Within PBEsol+D3, the Br1 Cl3 Cs2 Sn1 (1 0 0) surface (I4mm) (13.7 Å thin film) is found to have an electron affinity of 2.42 eV.
Within HISS+SOC, the Ba1 Bi1 F1 Mg1 (1 0 0) surface (P4/nmm) (13.9 Å thin film) is found to have an electron affinity of 2.15 eV.
A chlorine-on-iodine substitution (Cl<sub>I</sub>) (next to 2 Mg and 1 Sr) in a sheet of I6 Mg2 Sr1 (site fraction 1/18) was studied in HSE12s, where its electron affinity equals 2.70 eV.
A (100)-oriented film of Pb2 S3 Sn1 (thickness ≈ 8 Å, indexed as {110} in the underlying cubic cell, Hg substituted for the outermost Pb) was studied in DFT-HSE06, where its electron affinity equals 4.49 eV.
A 2D slab of In1 S3 Si1 (C2/m) (1L nanosheet) was studied in PBEsol+D3(BJ), where its electron affinity equals 4.23 eV.
Within BLYP+D3, a sheet of AlPS4 (C2/m) (1 layer) is found to have an electron affinity of 3.33 eV.
Within DFT-PBEsol, a neutral vacancy on the hafnium sublattice (V<sub>Hf</sub>) (next to 6 S) in a sheet of Hf2 S5 Se1 Sn1 (27-site supercell) (remark: doubtful) is found to have an electron affinity of 5.18 eV.
Within DFT (LDA), the S1 Se2 Zn3 (0 1 0) surface (Cc) (5.9 Å thin film) is found to have an electron affinity of 4.05 eV.
Within rVV10, a sheet of MgI2 (P3m1) (4 layers) is found to have an electron affinity of 3.16 eV.
A 2D slab of As2 S1 Se2 (R-3m) (number of layers: 2) was studied in rev-vdW-DF2, where its electron affinity equals 4.82 eV.
The (100) surface of BaZnOS (Pca21) (9.4 Å film) was studied in DFT-HSE06, where its electron affinity equals 1.71 eV.
Within rev-vdW-DF2, a 2D slab of tin dioxide (SnO<sub>2</sub>) (P-3m1) (number of layers: 2) is found to have an electron affinity of 6.30 eV. Experimentally, SnO2 (P42/mnm) has an electron affinity of 4.45 eV.
the In1 N1 O1 Zn1 (0 1 0) surface (Pmc2<sub>1</sub>) (11.6 Å thin film) was studied in optB88-vdW, where its electron affinity equals 5.43 eV.
the Cs2 H4 Pt1 (1 0 0) surface (P4<sub>2</sub>/mnm) (9.1 Å thin film) was studied in DFT-HSE06, where its electron affinity equals 0.98 eV.
Within DFT-PBEsol, the Hg1 Se2 Te3 Zn4 (11-20) surface (R3m) (8.5 Å thin film) is found to have an electron affinity of 3.87 eV.
A 2D slab of tin(II) bromide (SnBr<sub>2</sub>) (P-3m1) (number of layers: 2) was studied in MS2, where its electron affinity equals 4.17 eV.
the Al1 Ga2 P2 Sb1 (0 1 0) surface (Cm) (8.0 Å thin film) was studied in PBEsol+D3(BJ), where its electron affinity equals 4.18 eV.
An antimony-on-phosphorus substitution (Sb<sub>P</sub>) in a sheet of P1 Se4 Y1 (site fraction 1/6) was studied in DFT-HSE06, where its electron affinity equals 4.38 eV.
Within HISS+SOC, the Nowotny–Juza lithium zinc arsenide (1 1 0) surface (12.5 Å thin film) is found to have an electron affinity of 2.68 eV.
The (010) surface of Ag2GeTe3 (Cc) (20.0 Å film) was studied in r²SCAN+rVV10, where its electron affinity equals 4.74 eV.
Within DFT-r2SCAN, a 2D slab of Ge1 S3 Sn1 (P2<sub>1</sub>/c) (number of layers: 2) is found to have an electron affinity of 3.77 eV.
Within DFT-r2SCAN, the (110) surface of MgHfPt2Sb2 (I-42d) (4.5 Å film) is found to have an electron affinity of 3.90 eV.
the Ba1 Cu2 Se2 (11-20) surface (P-3m1) (8.3 Å thin film) was studied in DFT-PBEsol, where its electron affinity equals 2.51 eV.
Within DFT-PBEsol, the (001) surface of ScAgTe2 (P-421m) (9.1 Å film) is found to have an electron affinity of 4.07 eV.